{"formula": "trigonal Ag2PdY3", "sg": "No. 164", "case": "Cd_Pd, substitution level 1/6", "xc": "PET-OMAD-S (machine-learned potential)", "energy of substitution [eV]": 0.9}
{"formula": "UAl2", "sg": "Fd-3m", "case": "Lu substituting for U, 1 in 8", "xc": "hybrid DFT (HSE06)", "remark": "doubtful: it includes the strain energy of another functional's geometry", "energy of substitution [eV]": -2.0}